DFT results

Fe4SiGe3 (space group Im-3m, cubic) was studied in rMS-RPBEl, where its density of states N(E) averaged over approximately E_F ± 0.4 eV equals 0.327 states/eV per atom and its FeSi–FeGe mixing energy (Pm-3m endmembers as reference) equals 28.69 meV/atom. Within r²SCAN+D3(BJ), a K_W center (5-fold site) in W2La2O9 (space group P-1, triclinic) (substituted fraction x = 1/4) is found to have an energy of substitution of 12.7 eV. Within DFT (r2SCAN), a Mn_Si center in hexagonal WSi2 (space group P6222, hexagonal) (substituted fraction x = 1/18) is found to have an a-axis lattice constant of 4.617 Å, a cell length c of 6.555 Å, a mean distance between the dopant and its 10 nearest neighbours of 2.625 Å and a change in average atomic volume of 0.809 %. Si substituting for Ga (next to 1 Ga and 3 Se) in In2Ga2Se3Te (space group P1) (1 in 8) was studied in rVV10, where its calculated electronic gap between occupied and empty levels equals 0.000 eV.